DFT results

DFT-PBEsol predicts that ordered BaLaSb0.5As0.5 (space group Cmcm, No. 63) (remark: doubtful: it relaxed to a cell whose proportions differ from the given one's by over 8%) has a calculated band gap of 0.00 eV.
Experiment gives O15 Sr5 Ta4 (P-3m1) a band gap of 4.75 eV (hexagonal, powder). r²SCAN0 predicts that O15 Sr5 Ta4 (space group P-3m1, No. 164) has a calculated band gap of 5.52 eV.
DFT-HSE06 gives the (101) surface of PdZnIn4 (space group P4/mmm) (3.7 Å film) a calculated band gap of 0.00 eV.
DFT-r2SCAN gives C2 Fe1 Sc2 (space group C2/m, No. 12) a calculated band gap of 0.00 eV.
DFT-HSE06 gives a (010) thin film of Pt2 Si3 Ta1 (ca. 9 Å thick, in the ordered crystal's own setting, outermost Ta sites occupied by V) a calculated band gap of 0.00 eV.
DFT-PBEsol predicts that the (001) surface plane of Au1 Pd2 Zr2 (space group Cmcm, No. 63) (film thickness 4.9 Å) has a calculated band gap of 0.00 eV.
DFT-HSE06 gives a (010) thin film of Ca3 Cu1 Pd1 (thickness ≈ 8 Å, indices referred to the ordered cell) a calculated band gap of 0.00 eV.
DFT-HSE06 predicts that the (110) surface plane of Ag1 Y3 Zn2 (space group P4/mmm, No. 123) (film thickness 10.0 Å) has a calculated band gap of 0.00 eV.
DFT-HSE06 predicts that the (11-20) surface plane of Ba1 Ce1 N2 (space group P63/mmc, No. 194) (film thickness 3.6 Å) has a calculated band gap of 1.20 eV.
HISS gives the (110) surface plane of Cu1 Ga1 Ni1 Rh1 (space group F-43m, No. 216) (film thickness 10.2 Å) a calculated band gap of 0.00 eV.
DFT-HSE06 gives the (110) surface plane of Sc3 Y2 (space group I4/mmm, No. 139) (film thickness 7.1 Å) a calculated band gap of 0.00 eV.
DFT-HSE06 gives the (100) surface of TiPt7 (space group I4/mmm) (9.7 Å film) a calculated band gap of 0.00 eV.